trigonal BeZn2Se2Te (P3m1), (11-20) face, 6.0 Å film / GGA-PBEsol / electron affinity χ: 3.9 eV
InGaAs2 (P-4m2), (100) surface, 14.5 Å film / AM05 / electron affinity χ: 4.1 eV
CdZn3Te4 (R3m), (11-20) surface, 10.9 Å film / PBEsol+D3 / electron affinity χ: 3.6 eV
tetragonal ordered GaAs0.6Sb0.4 (I-4m2), (100) face, 6.2 Å film / MS-PBEl / electron affinity χ: 4.6 eV